G0W0@r2SCAN predicts that ZrTi<sub>2</sub>Sb (space group No. 63) has a G0W0 quasiparticle lifetime of electrons 2 eV above the Fermi level of 5.3 fs, an inelastic mean free path (IMFP) of 2 eV electrons from G₀W₀ of 0.9 nm, an inelastic mean free path (IMFP) of 5 eV electrons from G₀W₀ of 0.3 nm, a G0W0 quasiparticle lifetime of holes 2 eV below the Fermi level of 3.8 fs and a hot-hole inelastic mean free path λ<sub>h</sub> at 2 eV from one-shot GW of 0.7 nm.